DFT results

| formula | space group | functional | hole mass along an axis tilted 11° from [10−1] [mₑ] | hole mass along an axis tilted 29° from [101] [mₑ] | hole effective mass along [010] [mₑ] |
|---|---|---|---|---|---|
| AlNa3Te3 | P21/c, monoclinic | r2SCAN+rVV10 | 0.97 | 1.6 | 3.4 |